- MgHgSe2 (R3m): r2SCAN+rVV10 theoretical VBM–CBM gap 0.64 eV
- Y3Ag4Ge2Si2 (Immm): r²SCAN E_f -0.56 eV atom⁻¹